Computed values

Crystal & Symmetry & Functional & Remark & Alloy formation enthalpy from the P$\bar{3}$m1 parent compounds LuF$_3$ and ScF$_3$ [meV per atom] \\
\hline
LuSc$_2$F$_9$ & R$\bar{3}$ & PBEsol & doubtful: the cell and its end members may not have kept one structure & 2.844 \\